1. WZrSe4 (P-6m2), on the lattice of WMoSe4: r2SCAN meta-GGA density of states within about 0.2 eV of the Fermi energy 0.273 states/eV per atom
2. monoclinic Bi3SbTe6 (Pm), (001)-plane biaxial strain: +3%: PBE+D3(BJ) mean atomic volume 34.0 A^3/atom
3. rhombohedral Au5As (R32): DFT (PBE) total DOS at the Fermi energy 0.306 states/eV per atom
4. triclinic NaMnO2 (P-1), P = 4.5 GPa: WC theoretical electronic band gap 1.31 eV
5. rhombohedral MgIn2As2 (R-3m): PET-MAD-S 1.6 (machine-learned potential) frequency of the lowest Γ-point optical mode (negative values denote imaginary frequencies) 57.42 cm^-1
6. tetragonal TiWAl6 (P4/mmm): EAM (force field) (remark: doubtful: it relaxed to a cell whose proportions differ from the given one's by over 8%) mean atomic volume 16.8 A^3/atom
7. monoclinic HfZrTi2O8 (Pm), +2% [001] uniaxial strain: DFT (PBEsol) (remark: doubtful) direction-averaged hole mass mh (harmonic mean) 2.774 m₀
8. Nb (Im-3m): rev-vdW-DF2 density of states within about 0.2 eV of the Fermi energy 1.518 states/eV per atom, ⟨vF⟩ 5.643 10⁵ m/s, Voigt–Reuss–Hill shear modulus 25.75 GPa, modulus of elasticity (Hill average) 73.69 GPa, stiffness matrix element C11 254.7 GPa, stiffness matrix element C12 138.1 GPa [experimental value: shear modulus = 37.5 GPa (bcc, polycrystal, 298 K, commercial purity), Young's modulus = 105 GPa (293 K, isotropic aggregate), C11 = 247.4 GPa (bcc, single crystal, ultrasonic), C12 = 134.5 GPa (bcc)]
9. C, freestanding sheet, uniaxial ΔL/L0 = +4% along the in-plane direction orthogonal to a shortest lattice vector: GFN1-xTB (tight binding) strain energy 42.72 meV per atom, in-plane uniaxial stress (+ tensile, − compressive) 12.83 N/m
10. RuNbO4 (Cmmm): r2SCAN meta-GGA magnetic moment 0.20 μB/atom
11. trigonal Al4PAs3 (P3m1): DFT (PBE) formation energy -0.51 eV atom⁻¹
12. Cd4Se3S (Pm-3m), +2% biaxial strain in the (001) plane: DFT-LDA strain energy 7.619 meV per atom, mean biaxial stress (tension positive) 2.733 GPa
13. rhombohedral InGaTe3 (R32): r2SCAN+SOC mean atomic volume 30.5 A^3/atom
14. tetragonal TlGaSeTe (P4mm): DFT (PBEsol) mean atomic volume 25.1 A^3/atom
15. wurtzite ZnTe (P63mc), +2.4% biaxial strain in the (0001) plane, other dimensions held: DFT (PBE) average nearest-neighbor distance ⟨dNN⟩ 2.705 Å, shortest Zn–X distance (X in the first shell) 2.705 Å, longest Zn bond length in the first coordination shell 2.724 Å
16. tetragonal CdZnTe2 (P-4m2), (110)-plane biaxial strain: -1.2%: r2SCAN meta-GGA CBM effective mass 0.10 m₀